1. the reaction Ru(acac)2(CO)2(g) + 19/2 O2(g) → Ru(s) + 6 CO2(g) + 6 CO(g) + 7 H2O(g), acac: acetylacetonate: ωB97M(2) with measured sublimation enthalpies (remark: the same calculation in ωB97M-V missed its lab check) enthalpy of reaction at 298 K -36.34 eV